Calculated properties

surface obtained by adsorbing 0.8 HCl per nm² on bare a-HfO₂, 1.20 nm² cell
functional: r2SCAN+rVV10
remark: one patch of a glass that a learned potential made
mean Bader charge before the modification (surface Hf bonded to 1 Cl of the added atoms): 2.67 e
mean Bader charge after the modification (surface Hf bonded to 1 Cl of the added atoms): 2.68 e
mean length of the intact back bonds to O before the modification (surface Hf bonded to 1 Cl of the added atoms): 2.064 Å
mean length of the intact back bonds to O after the modification (surface Hf bonded to 1 Cl of the added atoms): 2.136 Å

initially bare AlN(10-10), after adsorbing 9.7 HCl per nm², 0.93 nm² cell
functional: r2SCAN+rVV10
remark: a rebuilt layer, which a real surface needn't reach
mean Bader charge before the modification (surface N bonded to 1 H of the added atoms): -2.45 e
mean Bader charge after the modification (surface N bonded to 1 H of the added atoms): -2.07 e
mean length of the intact back bonds to Al before the modification (surface N bonded to 1 H of the added atoms): 1.829 Å
mean length of the intact back bonds to Al after the modification (surface N bonded to 1 H of the added atoms): 1.891 Å